Computed values

Formula  Symmetry  Case  Theory  net magnetization [μ_B/atom]
MnFe4Pt3  Pm  +2% biaxial strain in the (001) plane  rMS-RPBEl  0.00
RuInO$_4$  P2$_1$/c  ε$_{biax}$ = +3% in the (001) plane  GGA-PBEsol  0.18
CoAu$_5$  C2/m  -  N12  0.27
VAg$_4$  C2/m  -  HSE12s  0.00